According to r2SCAN+rVV10//rev-vdW-DF2, the reaction Mo(CH2CHCH2)Cp(CO)2* + O* → Mo(CH2CHCH)Cp(CO)2* + OH* on Mo(110) precovered with 9.1 O per nm² (1.75 nm² surface supercell) (remark: the same calculation in rev-vdW-DF2 missed its lab check on clean surfaces' barriers; the layer rearranges into a higher form than its reference, and a lower one may exist; the clean surface's cell may differ in width; it binds differently on the clean surface) has an energy of the transition state less that on the clean surface, both relative to the gas of 2.14 eV.
At the r2SCAN+rVV10//rev-vdW-DF2 level, the reaction Ru(Me-amd)2(CO)2* → Ru(Me-amd)2(CO)* + CO* on Ru(0001) precovered with 7.5 O per nm² (1.59 nm² cell, Me-amd: N,N'-dimethylacetamidinate) (remark: the same calculation in rev-vdW-DF2 missed its lab check on clean surfaces' barriers; the barrier may be far too high, as the path may not begin at the reactant's lowest pose; the clean surface was searched harder than the layer) shows an energy of the transition state less that on the clean surface, both relative to the gas of 1.68 eV.
At the r2SCAN+rVV10//rev-vdW-DF2 level, the reaction H2* → 2 H* on Ir(111) precovered with 2.5 Me-amd per nm² (1.61 nm² cell, Me-amd: N,N'-dimethylacetamidinate) (remark: the same calculation in rev-vdW-DF2 missed its lab check on clean surfaces' barriers; the saddle is mainly another motion than the bond's breaking; the clean surface's cell may differ in width; the clean surface's value is doubtful) shows an energy of the transition state less that on the clean surface, both relative to the gas of 0.16 eV.
At the optB88-vdW//rev-vdW-DF2 level, the dissociation of adsorbed SiH2I2 into adsorbed SiHI2 and H on I-covered, Si-terminated tetragonal MoSi2(112) (5.6 I nm⁻²) (1.24 nm² surface supercell) (remark: the same calculation in rev-vdW-DF2 missed its lab check on clean surfaces' barriers; the barrier may be far too high, as the path may not begin at the reactant's lowest pose; the surface itself rearranges; the layer rearranges into a higher form than its reference, and a lower one may exist; the search may have missed a lower arrangement of the layer; the clean surface was searched harder than the layer) shows an energy of the transition state less that on the clean surface, both relative to the gas of 1.41 eV.